## HfFe4Rh (F-43m)
r²SCAN results
interband ε2 (0.5 eV): 41
interband ε2 (0.75 eV): 43
interband ε2 (1 eV): 68
interband ε2 (1.25 eV): 40
interband ε2 (1.5 eV): 40
interband ε2 (2 eV): 28

## Pd4Pt3Ga (C2/m, monoclinic)
r²SCAN results
interband ε2 (0.5 eV): 120
interband ε2 (0.75 eV): 65
interband ε2 (1 eV): 45
interband ε2 (1.25 eV): 37
interband ε2 (1.5 eV): 29
interband ε2 (2 eV): 19

## SnSb (Cmcm, orthorhombic)
r2SCAN+rVV10 results
interband ε2 (3 eV): 16
interband ε2 (5 eV): 6.6

## Hf5Ru6In (Immm)
r²SCAN results
interband ε2 (3 eV): 20
interband ε2 (5 eV): 14

## Y3Ni2 (Cmmm, orthorhombic)
r²SCAN results
interband ε2 (3 eV): 11
interband ε2 (5 eV): 4.8

## La2Ir2Ga (Immm, orthorhombic)
r²SCAN results
interband ε2 (3 eV): 17
interband ε2 (5 eV): 8.7

## Rh4PtZn2Sn (P4/mmm, tetragonal)
r²SCAN results
interband ε2 (3 eV): 14
interband ε2 (5 eV): 6.4

## YNi9Si3 (C2/m)
r²SCAN results
interband ε2 (0.5 eV): 106
interband ε2 (0.75 eV): 67
interband ε2 (1 eV): 46
interband ε2 (1.25 eV): 34
interband ε2 (1.5 eV): 27
interband ε2 (2 eV): 20

## Ca8AgSn2 (C2/m, monoclinic)
r²SCAN results
interband ε2 (0.5 eV): 34
interband ε2 (0.75 eV): 30
interband ε2 (1 eV): 27
interband ε2 (1.25 eV): 22
interband ε2 (1.5 eV): 15
interband ε2 (2 eV): 13

## BaPt3In2 (P6/mmm, hexagonal)
r²SCAN results
interband ε2 (3 eV): 5.4
interband ε2 (5 eV): 6.8

## Zn4Al3 (C2/m, monoclinic)
r²SCAN results
interband ε2 (0.5 eV): 133
interband ε2 (0.75 eV): 102
interband ε2 (1 eV): 86
interband ε2 (1.25 eV): 66
interband ε2 (1.5 eV): 54
interband ε2 (2 eV): 34

## ZrPdGa (P-6m2, hexagonal)
r²SCAN results
interband ε2 (0.5 eV): 38
interband ε2 (0.75 eV): 36
interband ε2 (1 eV): 28
interband ε2 (1.25 eV): 25
interband ε2 (1.5 eV): 17
interband ε2 (2 eV): 14

## Sc2ZrSnN (P4/mmm, tetragonal)
r²SCAN results
interband ε2 (0.5 eV): 19
interband ε2 (0.75 eV): 25
interband ε2 (1 eV): 25
interband ε2 (1.25 eV): 26
interband ε2 (1.5 eV): 23
interband ε2 (2 eV): 12

## HgSnBi2 (R-3m, rhombohedral)
r2SCAN+rVV10 results
interband ε2 (0.5 eV): 124
interband ε2 (0.75 eV): 43
interband ε2 (1 eV): 72
interband ε2 (1.25 eV): 54
interband ε2 (1.5 eV): 27
interband ε2 (2 eV): 14

## Fe3Co2 (R-3m, rhombohedral)
r²SCAN results
interband ε2 (3 eV): 17
interband ε2 (5 eV): 5.2

## YIrIn5 (P4/mmm, tetragonal)
r²SCAN results
interband ε2 (0.5 eV): 38
interband ε2 (0.75 eV): 39
interband ε2 (1 eV): 32
interband ε2 (1.25 eV): 25
interband ε2 (1.5 eV): 23
interband ε2 (2 eV): 25